First-principles data

Task: estimate the HISS result for In2Al5As4Bi3 (No. 160) (+1.6% [1-100] uniaxial strain, lateral dimensions fixed).
Answer: energy relative to the unstrained cell 2.505 meV/atom and uniaxial stress, positive in tension 1.726 GPa

Q: What does PET-OMat-S+D3(BJ) (machine-learned potential) give for ScTaO4 (C2/c) (-3.6% biaxial strain in the (001) plane, other dimensions held)?
A: The energy relative to the unstrained cell is 37.12 meV/atom and the mean in-plane stress, positive in tension is -16.49 GPa.